{"compound": "Cs2MgI4", "space_group": "I4/mmm", "method": "HSEsol", "cell volume per atom [Å^3/atom]": 45}
{"compound": "BiS₂Tl", "space_group": "R3̄m", "method": "r2SCAN meta-GGA", "shear elastic modulus [GPa]": 24, "E [GPa]": 61}
{"compound": "GaLiO₈W₂", "space_group": "P2/c", "method": "DD-r2SCANH with spin-orbit coupling", "excess of the smallest direct bandgap over the fundamental bandgap at the DD-r2SCANH level [eV]": 0.04}
{"compound": "BaCuKMn₂S₄", "space_group": "Cmme", "method": "r2SCAN meta-GGA", "total magnetic moment per atom [μB per atom]": 0.0}